First-principles data

| formula | symmetry | theory | result |
|---|---|---|---|
| SrHfCu₄Al₂ | P-6m2 | r²SCAN | mean Bader effective charge QB of Sr 1.31 e; mean Bader effective charge QB of Hf 1.50 e; mean Bader effective charge QB of Cu -1.24 e; mean Bader effective charge QB of Al 1.08 e |
| TiAs2O7 | P21/c | r²SCAN | mean Bader effective charge QB of Ti 2.45 e; mean Bader effective charge QB of As 2.90 e; mean Bader effective charge QB of O -1.18 e |
| Ta₂Rh₃ | Fdd2 | r²SCAN | mean Bader effective charge QB of Ta 1.36 e; mean Bader effective charge QB of Rh -0.91 e |
| Th₂In | I4/mcm | r²SCAN | mean Bader effective charge QB of Th 0.59 e; mean Bader effective charge QB of In -1.19 e |